DFT results

A (100) slab of Al₂Ir₂NiFeZr₂ in P4̄m2 (ZrFeIrAl termination above ZrNiIrAl and, on the other side, ZrNiIrAl termination above ZrFeIrAl) was studied in r²SCAN, where its mean surface energy equals 1.90 J/m² and its mean tensile surface stress averaged over directions equals 3.3 N/m.
Within r²SCAN, a (110) slab of Ni₃Y₂Si₅ in Ibam (a half layer of Y termination above Si and, on the other side, a half layer of Y termination above 2 Si) is found to have a mean surface energy of 1.72 J/m² and a mean tensile surface stress averaged over directions of 1.4 N/m.